Task: estimate the r2SCAN result for vacancy-compensated Ca-doped wurtzite GaN (Ca on 18.8% of cation sites, vacancies on 6.25% of N sites) (fully relaxed, single Ga₃₉Ca₉N₄₅ SQS) (remark: not checked against measurements).
Answer: c-axis longitudinal acoustic velocity with piezoelectric stiffening 6.91 km/s